Simulation summary

1. beta-silicon nitride, hafnium–carbon defect pair (Hf_Si–C_Si), charge +1, spin 1/2, about C1 symmetry, nucleus: C with 3 N at 1.34 to 1.39 Å, part of the defect, 2.67 Å from the atom with the most spin: r²SCAN on HSE06 geometries (remark: in a test radical the isotropic part was over 25% off the all-electron value) ¹³C isotropic hyperfine parameter a_iso 0.24 MHz, dipolar ¹³C hyperfine coupling constant T (A∥ = a_iso + 2T) 0.78 MHz
2. the gas-phase dissociative electron attachment e⁻ + Nb(O)HEt2 → Nb(O)Et2⁻ (rearranged) + H: CCSD(T)//ωB97X-D3(BJ) (remark: not checked against measurements; some of this molecule's thresholds have a large triples correction; a ground state's spin is unsure) E_th (thermochemical, 0 K) 2.23 eV
3. a single Ni adatom at a B step (with a triangular microfacet) of Au(111): transition-state theory on PBEsol with r²SCAN+rVV10's prefactor (remark: the same calculation in r2SCAN+rVV10 missed its lab check on barriers; the adatom is metastable, as it's lower once it enters or rearranges the surface; only a scale, as the barrier is under 3 kT) adatom jump rate per path on the terrace at 250 °C 9.3e+10 s⁻¹, adatom jump rate per path on the terrace at 400 °C 1.7e+11 s⁻¹
4. Mg_6 cluster supported on bare rutile TiO2(110), minimum-energy configuration found, non-reacted with the surface: HSE06+D3(BJ)//r²SCAN+rVV10 (remark: the same calculation in r2SCAN+rVV10 missed its lab check; a larger cell may hold a lower, longer shape; rests on an intact structure that is metastable against reacting with the surface; the program warned about an electronic state; depends on the slab's thickness) per-atom dissociation energy of the supported cluster into isolated adatoms 0.24 eV, per-atom atomization energy of the supported cluster, to free atoms and the bare surface 2.04 eV, energy to split into supported clusters of 4 and 2 atoms -0.68 eV
5. monoclinic hafnium oxide, oxygen–hafnium divacancy (V_O–V_Hf), at the O site with 3 Hf neighbors (average distance 2.08 Å), spin moment 0 μB in the 0 charge state and 1 μB in the -1 charge state, with the 0 charge state in a metastable structure: r2SCAN (remark: one charge is never the lowest (negative U); one vibration describes it poorly; from an extrapolated curve; such values missed their lab check) Huang–Rhys factor for lattice relaxation after the charge-state change -1 → 0, evaluated in charge state 0 65, Huang–Rhys factor for lattice relaxation after the charge-state change 0 → -1, evaluated in charge state -1 130
6. bare a-Al2O3 surface, surface Al atom (bonded to 2 O, and to F and C of the adsorbate; 0.1 Å above the adsorbate-free surface's top heavy atom) beside reacted CF2 (split into CF (on Al and O) and F (on Al)), θ = 0.90 nm⁻²: r²SCAN on r²SCAN+rVV10 geometries (remark: one small patch, and a learned potential made the glass; other products may be lower) atoms-in-molecules (AIM) charge on Al in the ground state 2.45 e, Bader charge on core-ionised Al, counting the hole's positive charge 2.88 e
7. bare W(110) surface, C atom (bonded to 2 H and 2 C; C-C 1.52 Å) of intact adsorbed BuSH, θ = 0.88 nm⁻²: r²SCAN ΔSCF on r²SCAN+rVV10 geometries (remark: its lab check passed, but had no case like this; at best metastable, as a reacted form is lower; the hole is probably overscreened in this small cell; a charge-transfer final state, so the main line may lie higher) C 1s BE (vs. E_F, one-point calibration to experiment) 285.05 eV
8. 4H-SiC (space group P63mc), C on Si's site next to Sc on Si's site, 4H polytype, charge 0, spin 1/2, on the hexagonal site of Si and the quasi-cubic site of Si, about Cs symmetry, nucleus: Si with 4 C at 1.87 to 1.89 Å, 1.87 Å from the atom with the most spin: PBEsol on HSE06 geometries (remark: the isotropic part lacks core polarization) isotropic HFCC of ²⁹Si 21.6 MHz, anisotropic HF interaction constant b for ²⁹Si (defined by A∥ = a + 2b) 0.23 MHz
9. nitrogen on the oxygen site with added hydrogen near the interface of a-Al2O3 on a-InGa3Zn2O8, at a depth of 2.5 Å in amorphous InGa3Zn2O8 from interface 1: HSE06 (remark: one site in one model; the glass itself may hold the carrier; the passivant doesn't stay bonded at the defect; includes a wider rearrangement of the stack; an unsure charge correction; this method missed its lab check) thermodynamic charge-state transition energy (+6/0) measured from the valence band top of amorphous InGa3Zn2O8 2.11 eV, thermodynamic charge-state transition energy (+5/0) measured from the valence band top of amorphous InGa3Zn2O8 2.10 eV
10. c-indium oxide, carbon atom occupying an oxygen lattice site: r2SCAN (remark: this charge state isn't settled) carbon Bader net charge at a total defect charge of +6 2.29 e
11. gaseous Mo(EtCp)2H, name: bis(ethylcyclopentadienyl)hydridomolybdenum: G0W0@ωB97X-D3(BJ)//ωB97X-D3(BJ) (remark: not checked against measurements) E_B of occupied level 1 (numbered from the HOMO, degenerate levels grouped) 5.9 eV, E_B of occupied level 2 (numbered from the HOMO, degenerate levels grouped) 6.3 eV, E_B of occupied level 3 (numbered from the HOMO, degenerate levels grouped) 6.6 eV, E_B of occupied level 4 (numbered from the HOMO, degenerate levels grouped) 8.6 eV, E_B of occupied level 5 (numbered from the HOMO, degenerate levels grouped) 9.2 eV, E_B of occupied level 6 (numbered from the HOMO, degenerate levels grouped) 9.4 eV
12. reaction of [Au(C2H3N3)(H2O)3]³⁺ with C2H3N3 in water to yield [Au(C2H3N3)2(H2O)2]³⁺ and H2O, ligand, in any protonation state: 1,2,4-triazole: PBE0-D3(BJ)/SMD//B3LYP-D4 with 12 explicit outer waters (remark: the same calculation in ωB97M-V/SMD missed its lab check; the method's mean absolute error on like measurements is 3.3 log units) log K for binding at 25 °C 8.8
13. NH3 adsorbed on Mo(321) with a precoverage of 1.2 C6H6 nm⁻², surface cell area 1.67 nm²: RPBE//rev-vdW-DF2 (remark: the same calculation in rev-vdW-DF2 missed its lab check on clean surfaces; the clean surface's cell may differ in width) adsorption energy penalty vs. the clean surface (positive = weaker binding) 0.16 eV
14. methyl-terminated OSG (SiCOH) with Me/Si ≈ 0.33 (Si30C10O55H30 cell), reaction Si-CH3 + CH3OH → Si-OCH3 + CH4 of one molecule with one Si-CH3 bond, one bond selected for low E_product, r = 1.83 Å, θ(Si–C–X) = 110°/111°/112°, nearest neighbors of attacked Si: 3 O and 1 C, of leaving C: 3 H and 1 Si: rev-vdW-DF2 on r²SCAN+rVV10 geometries (remark: barely checked against measurements; the glass is a bond-switching model; probably about 0.2 eV too low, to judge by coupled cluster on molecules) transition state energy E_TS (referenced to the free gas and pristine glass) 1.85 eV, E_a (from the molecule's lowest state next to the bond) 2.22 eV
15. one Ne atom on free-standing graphene with a divacancy whose 4 rim atoms each carry one H: rev-vdW-DF2 on r²SCAN+rVV10 geometries (remark: r2SCAN+rVV10 missed its lab check on the few such cases measured) energy of physisorption (negative if energetically favourable) -0.045 eV
16. the reaction 6 Al(C2H5)3(g) + 1/2 [ScCl3]2(g) → Al3Sc(s) + 3 Al(C2H5)2Cl(g) + 12 C2H4(g) + 6 H2(g): optB88-vdW//rev-vdW-DF2 (remark: this method missed its lab check, putting depositions too far uphill) reaction free energy ΔG(T = 200 °C, p_i = 1 bar for each gas) 0.29 eV
17. Al(MeCp) adsorbed on Al-terminated D023-ZrAl3(110): detailed balance with unit sticking on r²SCAN+rVV10//rev-vdW-DF2 (remark: the same calculation in rev-vdW-DF2 missed its lab check on binding energies) log10(k_des/s⁻¹) at 200 °C -5.8, log10(k_des/s⁻¹) at 300 °C -1.9, log10(k_des/s⁻¹) at 400 °C 0.9
18. AlTiN2 (space group I41/amd, tetragonal), C trapped at a vacancy of N, C next to 3 Al and 3 Ti, including the vacancy's formation, C taken from diamond, removed N referred to the pure element: RPBE on rescaled r²SCAN geometries (remark: not checked against measurements) solution energy without ZPE correction 1.55 eV
19. Ni2Si (space group Pnma), free-standing 0.81 nm diameter [100] nanowire, 24 atoms per repeat, as Ni16Si8: r2SCAN (remark: this method missed its lab check on elements' work functions; partly reconstructed from the ideal cut) workfunction ϕ 4.82 eV
20. non-polar orthorhombic (Pbcn) Hf0.5Zr0.5O2 with Se on 6.25% of the anion sites, stress-free, one quasi-random Hf16Zr16O60Se4 cell: LDA (remark: not checked against measurements) relative energy (polar Pca2_1 phase = 0) 58.5 meV per formula unit
21. amorphous 2:3:1 indium-gallium-zinc oxide, O atom (bonded to 1 In and 2 Ga; to 1 In, 2 Ga and 1 Zn without the defect; 3.01 Å from the defect) at interstitial H (charge +1; as a hydroxyl; nearest metals Ga at 2.4 Å, Ga at 2.6 Å, In at 2.7 Å, Ga at 2.8 Å and Ga at 3.0 Å): r2SCAN (remark: such values missed their lab check; a learned potential made the glass) oxygen-17 quadrupolar coupling C_Q 5.28 MHz, EFG asymmetry parameter η 0.26
22. the transition state for diffusion of S into the Si-terminated C54-TiSi2(111) surface, axes a < b < c, 1.5 S atoms/nm², between its most stable site on the surface and that up to 2.15 Å deep: rev-vdW-DF2 (remark: the clean surface is partly reconstructed; the saddle leads to a state with a displaced host atom) largest shift in a host atom's position 2.11 Å, E_strain(host) 4.07 eV
23. (110) surface of germanium with every outermost atom terminated by a single hydrogen atom, etch step (*Ge)(*GeH)2GeH + Br2(g) → (*Ge)(*GeH)GeHBr + *GeHBr (Br2 breaking the Ge-Ge chain bond), 1.36 nm² surface cell: r²SCAN+rVV10 (remark: its k-points omit Γ, so the gap may be too wide) E_HOMO − E_vac of the slab before reaction -4.97 eV, vacuum-aligned LUMO level of the starting slab -2.84 eV, highest occupied energy level of the slab relative to vacuum after the reaction step and removal of any gaseous product -5.34 eV, lowest unoccupied energy level of the slab relative to vacuum after the reaction step and removal of any gaseous product -3.45 eV
24. parallel-stacked CdI2-type ZnCl2-on-HfS2 bilayer, AbC BcA, site order bottom to top, uppercase = anion, coherently strained layers: optB86b-vdW (remark: not checked against measurements) E_VBM − E_vac (top side) -6.362 eV, CBM energy referenced to the top-surface vacuum level -5.289 eV